Compound, System, Method, Mo-F distance in the transition state (breaking bond) [Å], Magnitude of the transition state's imaginary frequency (rigid slab) [cm-1], Net Bader charge on the adsorbate in the transition state [e], Zero-point correction to the forward barrier [eV]
dissociation of adsorbed MoF6 into adsorbed MoF5 and F on F-precovered Mo(321) (10.8 F atoms per nm²), slab area 1.11 × 10⁻¹⁴ cm² per cell, rev-vdW-DF2, 2.76, 32, -0.97, 0.00